* amorphous In-Ga oxide (In:Ga = 1:2), O atom (bonded to 2 In and 1 Ga; 3.42 Å from the defect) at interstitial H (charge +1; as a hydroxyl; nearest metals Ga at 2.3 Å, In at 2.4 Å, In at 2.6 Å, Ga at 2.7 Å and In at 2.9 Å): r²SCAN (remark: not checked against measurements; a learned potential made the glass; without the cell's charged background, about 0.2 eV higher per unit of positive charge; with the core hole its sign may differ) O 1s binding energy shift in the initial-state approximation, relative to the O mean in the pristine film -0.75 eV, initial-state ΔBE(O 1s) vs. the same atom without the defect 0.14 eV
* amorphous Ga-Zn-O with Ga:Zn = 5:1, O atom (bonded to 3 Ga; 3.52 Å from the defect) at an O vacancy holding one H (charge -1; as H on metal; the missing O was bonded to 3 Ga; nearest metals Ga at 1.6 Å, Ga at 1.7 Å, Ga at 2.2 Å, Ga at 3.2 Å and Ga at 3.3 Å): r²SCAN (remark: not checked against measurements; a learned potential made the glass; metals trap two of the electrons; without the cell's charged background, about 0.2 eV higher per unit of positive charge; with the core hole its sign may differ) O 1s binding energy shift in the initial-state approximation, relative to the O mean in the pristine film -0.02 eV, initial-state ΔBE(O 1s) vs. the same atom without the defect -0.07 eV
* amorphous In-Ga-O with In:Ga = 2:1, O atom (bonded to 2 In and 1 Ga; 2.45 Å from the defect) at an O vacancy holding two H (charge +2; as one H on metal and a hydroxyl; the missing O was bonded to 4 In; nearest metals In at 2.1 Å, In at 2.2 Å, In at 2.5 Å, In at 2.6 Å and Ga at 3.6 Å): r²SCAN (remark: not checked against measurements; a learned potential made the glass; without the cell's charged background, about 0.2 eV higher per unit of positive charge; with the core hole its sign may differ) O 1s binding energy shift in the initial-state approximation, relative to the O mean in the pristine film 0.05 eV, initial-state ΔBE(O 1s) vs. the same atom without the defect 0.15 eV
* amorphous In-Ga-O with In:Ga = 3:1, O atom (bonded to 3 In; 2.33 Å from the defect) at interstitial H (charge -1; as H on metal; nearest metals Ga at 1.6 Å, In at 2.3 Å, In at 3.0 Å, Ga at 3.4 Å and In at 3.5 Å): r²SCAN (remark: not checked against measurements; a learned potential made the glass; usually not the lowest form at this charge; includes a lasting rearrangement of the glass; without the cell's charged background, about 0.2 eV higher per unit of positive charge; with the core hole its sign may differ) O 1s binding energy shift in the initial-state approximation, relative to the O mean in the pristine film -0.10 eV, initial-state ΔBE(O 1s) vs. the same atom without the defect -0.16 eV